When the (110) zinc-blende SiGe surface (slab thickness 17.6 Å, H-passivated) is calculated with DFT-PBEsol, the slab thickness between the outermost non-H nuclei is 15.61 Å and the closest contact distance among atoms other than hydrogen is 2.383 Å.
When the (100) surface of beta-Ga2O3 (space group C2/m) (18.2 Å film) is calculated with DFT-PBE, the surface energy is 0.47 J m-2.
We ran DFT-PBEsol on the (010) W3Ta surface (space group Cmmm) (slab thickness = 6.8 Å) and found that its electron work function is 4.94 eV.
We ran DFT-PBEsol on the (010) SnIn2 surface (space group C2/m) (slab thickness = 6.7 Å) and found that its electron work function is 4.06 eV.
When the (001) TiSiGe surface (space group P2/c) (slab thickness = 6.0 Å) is calculated with DFT-r2SCAN, the electronic density of states near the Fermi level (within about 0.2 eV) is 0.604 states/eV per atom.
When Hg2STe (space group P3m1) is calculated with DFT-PBEsol, the a-axis lattice constant is 4.381 Å, the unit cell dimension c is 7.204 Å, the volumetric mass density is 7.778 g/cm3, the average nearest-neighbor distance ⟨dNN⟩ is 2.620 Å and the shortest interatomic distance is 2.539 Å.
When MoNbN2 (space group P-6m2) is calculated with DFT-PBEsol, the volume is 10.1 Å³/atom.
We ran PBE+D3(BJ) on a sheet of paraguanajuatite (Bi2Se3) (3L) and found that its electron affinity χ is 5.09 eV.